{"formula": "C11b MoSi2 bicrystal with Co-for-Mo substitution at its (112)[1-10] symmetric tilt boundary", "case": "areal solute density 1.22 atoms/nm²", "xc": "DFT-PBEsol", "remark": "not checked against measurements", "segregation energy from the same sort of site in bulk MoSi2 (negative if bound) (most stable site) [eV]": -0.70}